Formula & Symmetry & Theory & Mean spin splitting at the Fermi level in r2SCAN [meV] \\
\hline
Rh3AlBi2 & P-62m & r2SCAN with spin-orbit coupling & 63 \\
InAs$_2$Se$_6$ & C2/c, no. 15 & symmetry alone (an inversion centre) & 0.000 \\
Ta$_4$C$_3$SCl & R3m, no. 160 & r2SCAN with spin-orbit coupling & 100 \\
Ca$_2$PtInGaAs$_3$ & P3m1, no. 156 & r2SCAN with spin-orbit coupling & 141 \\